crystal  system  method  remark  result
bilayer of GaSe-type Ga2SSe (Se-Ga-Ga-S from the bottom) on H-MoTe2 sliding from AbA BaaB to AbA CbbC stacking  stacking listed bottom to top, anions in uppercase, layers strained to a common in-plane lattice constant  DFT (LDA)  not checked against measurements  lattice const. 3.539 Å; change in the electrostatic potential jump, upper minus lower vacuum 17.2 mV; switchable 2D polarization (half the absolute change in out-of-plane dipole moment per unit area) 0.076 pC/m; sliding barrier (out of AbA BaaB stacking) 30.33 meV per unit cell; sliding barrier per area (out of AbA BaaB stacking) 2.796 meV/Å²; sliding barrier (out of AbA CbbC stacking) 5.07 meV per unit cell
bilayer of MoSSe (S-Mo-Se from the bottom) on WSe2 sliding from AbA BcB to AbA CaC stacking  stacking listed bottom to top, anions in uppercase, layers strained to a common in-plane lattice constant  optB86b-vdW  not checked against measurements  lattice const. 3.260 Å; change in the electrostatic potential jump, upper minus lower vacuum 126.0 mV; switchable 2D polarization (half the absolute change in out-of-plane dipole moment per unit area) 0.558 pC/m
1L α-In$_{2}$Se$_{3}$  biaxial strain of -4%, optimized from a polar starting geometry, lower metal four-coordinate and upper metal six-coordinate  DFT (LDA)  not checked against measurements; another form is lower than the polar one  lattice const. 3.825 Å; geometric thickness (between the outermost planes of atomic centers) 6.91 Å; height of the middle anion above the metals' mean 0.396 Å; out-of-plane 2D polarization (positive upward) -11.38 pC/m; V(top vacuum) − V(bottom vacuum) -1.285 V; mean in-plane 2D stress (positive if tensile) -4.74 N/m
5L WSe$_{2}$ (AbA BaB AcA BaB AbA)  registry given bottom first, anions in caps  rev-vdW-DF2  not checked against measurements  lattice constant set equal to that of the freestanding monolayer 3.299 Å; areal binding energy per interlayer interface 22.79 meV/Å²; Δφ (electrostatic potential in vacuum, above minus below) 0.0 mV; out-of-plane 2D polarization (positive upward) 0.000 pC/m
bilayer of WSSe (S-W-Se from the bottom) on MoSSe (S-Mo-Se from the bottom) sliding from AbA BaB to AbA CbC stacking  stacking listed bottom to top, anions in uppercase, layers strained to a common in-plane lattice constant  optB86b-vdW  not checked against measurements  lattice const. 3.229 Å; change in the electrostatic potential jump, upper minus lower vacuum -17.1 mV; switchable 2D polarization (half the absolute change in out-of-plane dipole moment per unit area) 0.076 pC/m
2L-ZrSe$_{2}$ (antiparallel, AbC AcB → AbC BaC sliding)  -2% equibiaxial strain, bottom-up stacking notation, uppercase anions  rev-vdW-DF2  not checked against measurements  in-plane lattice constant held at that of the equally strained single layer 3.693 Å; monolayer 2D elastic constant C11 75.6 N/m; monolayer 2D elastic constant C12 17.0 N/m
a 5-layer stack of BN in Ab Bc Ca Bc Ca stacking  sites lettered from the bottom, anions in capitals  DFT (LDA)  not checked against measurements  lattice constant set equal to that of the freestanding monolayer 2.489 Å; Δφ (electrostatic potential in vacuum, above minus below) 298.9 mV; out-of-plane 2D polarization (positive upward) 2.647 pC/m
a bilayer of H-WSTe (Te-W-S from the bottom) on MoSe2 sliding from AbA BcB to AbA CaC stacking  sites lettered from the bottom, anions in capitals, strained to a common lattice  rev-vdW-DF2  not checked against measurements  lattice const. 3.320 Å; change in the electrostatic potential jump, upper minus lower vacuum 78.9 mV; switchable 2D polarization (half the absolute change in out-of-plane dipole moment per unit area) 0.349 pC/m
parallel H-MoTe$_{2}$ bilayer switching from AbA BcB to AbA CaC stacking by interlayer sliding  -4% equibiaxial strain, bottom-up stacking notation, uppercase anions  r²SCAN+rVV10  not checked against measurements  in-plane lattice constant held at that of the equally strained single layer 3.395 Å; change in the electrostatic potential jump, upper minus lower vacuum 63.2 mV; switchable 2D polarization (half the absolute change in out-of-plane dipole moment per unit area) 0.280 pC/m; interlayer binding energy E$_{b}$ 22.08 meV/Å²; E$_{barrier}$ for interlayer sliding 14.79 meV per unit cell; interlayer sliding barrier per unit area 1.482 meV/Å²
stack of MoSe2, MoSe2 and WSe2 (bottom to top) in AbA BcB CbC stacking  stacking listed bottom to top, anions in uppercase, layers strained to a common in-plane lattice constant  DFT (LDA)  not checked against measurements  lattice const. 3.247 Å; Δφ (electrostatic potential in vacuum, above minus below) -24.2 mV; out-of-plane 2D polarization (positive upward) -0.214 pC/m
a stack of MoS2, WS2 and WS2 (bottom to top) in AbA BaB AcA stacking  sites lettered from the bottom, anions in capitals, strained to a common lattice  r²SCAN+rVV10  not checked against measurements  lattice const. 3.173 Å; biaxial strain Δa/a$_{0}$ of the MoS$_{2}$ sheet 0.05 %; biaxial strain Δa/a$_{0}$ of the WS$_{2}$ sheet -0.02 %; areal binding energy per interlayer interface 22.11 meV/Å²; Δφ (electrostatic potential in vacuum, above minus below) -22.7 mV; out-of-plane 2D polarization (positive upward) -0.201 pC/m
parallel bilayer of GaSe-type AlS on H-MoTe2 sliding from AbA BccB to AbA CaaC stacking  stacking listed bottom to top, anions in uppercase, layers strained to a common in-plane lattice constant  optB86b-vdW  not checked against measurements  lattice const. 3.540 Å; change in the electrostatic potential jump, upper minus lower vacuum -13.2 mV; switchable 2D polarization (half the absolute change in out-of-plane dipole moment per unit area) 0.058 pC/m
parallel-aligned MoSe$_{2}$ bilayer undergoing in-plane interlayer translation from AbA BcB to AbA CaC registry  +4% equibiaxial strain, bottom-up stacking notation, uppercase anions  r²SCAN+rVV10  not checked against measurements  in-plane lattice constant held at that of the equally strained single layer 3.434 Å; change in the electrostatic potential jump, upper minus lower vacuum 125.6 mV; switchable 2D polarization (half the absolute change in out-of-plane dipole moment per unit area) 0.556 pC/m; interlayer binding energy E$_{b}$ 20.56 meV/Å²; E$_{barrier}$ for interlayer sliding 18.08 meV per unit cell; interlayer sliding barrier per unit area 1.770 meV/Å²
2L-HfS$_{2}$ (antiparallel, AbC AcB → AbC BaC sliding)  compressive normal stress of 2 GPa across the layers, letters run bottom to top, capital letters denote anions  rev-vdW-DF2  not checked against measurements  lattice constant set equal to that of the freestanding monolayer 3.617 Å; change in the electrostatic potential jump, upper minus lower vacuum -99.2 mV; switchable 2D polarization (half the absolute change in out-of-plane dipole moment per unit area) 0.439 pC/m; monolayer 2D elastic constant C11 83.9 N/m; monolayer 2D elastic constant C12 14.4 N/m
a 5-layer stack of MoS2 in AbA CaC AcA CbC BcB stacking  sites lettered from the bottom, anions in capitals  r²SCAN+rVV10  -  lattice constant set equal to that of the freestanding monolayer 3.171 Å
parallel bilayer of H-WTe2 on H-MoTe2 sliding from AbA BcB to AbA CaC stacking  stacking listed bottom to top, anions in uppercase, layers strained to a common in-plane lattice constant  DFT (LDA)  not checked against measurements  lattice const. 3.470 Å; change in the electrostatic potential jump, upper minus lower vacuum 136.2 mV; switchable 2D polarization (half the absolute change in out-of-plane dipole moment per unit area) 0.603 pC/m; barrier height ΔE for sliding out of the AbA CaC registry 27.31 meV per unit cell; activation energy per unit area for sliding away from the AbA CaC registry 2.620 meV/Å²; sliding barrier (out of AbA BcB stacking) 23.83 meV per unit cell
a parallel bilayer of WS2 sliding from AbA BcB to AbA CaC stacking  under a vertical pressure of 2 GPa, sites lettered from the bottom, anions in capitals  r²SCAN+rVV10  not checked against measurements  lattice constant set equal to that of the freestanding monolayer 3.173 Å; change in the electrostatic potential jump, upper minus lower vacuum 163.7 mV; switchable 2D polarization (half the absolute change in out-of-plane dipole moment per unit area) 0.725 pC/m; E$_{barrier}$ for interlayer sliding 24.55 meV per unit cell; interlayer sliding barrier per unit area 2.815 meV/Å²; peak shear stress between the layers 772 MPa
bilayer of α-In2Se3-type In2S3 (fourfold side up) on α-In2Se3-type In2S3 (fourfold side down) sliding from AbBcA BcAaB to AbBcA CaBbC stacking  registry given bottom first, anions in caps  optB86b-vdW  not checked against measurements  lattice constant set equal to that of the freestanding monolayer 3.882 Å
bilayer of α-In2Se3-type Ga2Se3 (fourfold side down) on α-In2Se3-type Ga2Se3 (fourfold side up) sliding from AcBbA BaAcB to AcBbA CbBaC stacking  registry given bottom first, anions in caps  DFT (LDA)  not checked against measurements  lattice constant set equal to that of the freestanding monolayer 3.736 Å; peak interlayer shear stress (out of AcBbA CbBaC stacking) 356 MPa
bilayer of MoSSe (S-Mo-Se from the bottom) on MoSSe (Se-Mo-S from the bottom) sliding from AbA BcB to AbA CaC stacking  registry given bottom first, anions in caps  DFT (LDA)  not checked against measurements  lattice constant set equal to that of the freestanding monolayer 3.182 Å; change in the electrostatic potential jump, upper minus lower vacuum 202.1 mV; switchable 2D polarization (half the absolute change in out-of-plane dipole moment per unit area) 0.895 pC/m; E$_{barrier}$ for interlayer sliding 21.28 meV per unit cell; interlayer sliding barrier per unit area 2.428 meV/Å²; peak shear stress between the layers 678 MPa
α-In$_{2}$Se$_{3}$-structured Ga$_{2}$S$_{3}$ single layer  biaxial strain of -2%, optimized from a polar starting geometry, lower metal four-coordinate and upper metal six-coordinate  DFT (LDA)  not checked against measurements  lattice const. 3.484 Å; geometric thickness (between the outermost planes of atomic centers) 5.95 Å; height of the middle anion above the metals' mean 0.326 Å; out-of-plane 2D polarization (positive upward) -13.76 pC/m; V(top vacuum) − V(bottom vacuum) -1.554 V; mean in-plane 2D stress (positive if tensile) -3.39 N/m
3-layer stack of InSe in AbbA BccB AbbA stacking  registry given bottom first, anions in caps  r²SCAN+rVV10  -  lattice constant set equal to that of the freestanding monolayer 4.005 Å
monolayer of SnS$_{2}$ sliding over an identically oriented HfS$_{2}$ monolayer from the AbC AbC to the AbC BcA arrangement  stacking listed bottom to top, anions in uppercase, layers strained to a common in-plane lattice constant  DFT (LDA)  not checked against measurements  lattice const. 3.591 Å; change in the electrostatic potential jump, upper minus lower vacuum -40.2 mV; switchable 2D polarization (half the absolute change in out-of-plane dipole moment per unit area) 0.178 pC/m; sliding barrier (out of AbC AbC stacking) 26.93 meV per unit cell; sliding barrier per area (out of AbC AbC stacking) 2.412 meV/Å²; sliding barrier (out of AbC BcA stacking) 4.93 meV per unit cell
5-layer stack of GaS in AbbA CaaC AbbA CaaC AbbA stacking  registry given bottom first, anions in caps  DFT (LDA)  not checked against measurements  lattice constant set equal to that of the freestanding monolayer 3.532 Å; Δφ (electrostatic potential in vacuum, above minus below) 0.0 mV; out-of-plane 2D polarization (positive upward) 0.000 pC/m